the chromium hafnium oxide CrHfO5 in Pnna, no. 52 was studied in r2SCAN+rVV10, where its E_form equals -2.60 eV atom⁻¹.
Within r2SCAN+rVV10, PO2 in R3m, no. 160 is found to have a cell volume per atom of 14.2 Å3/atom.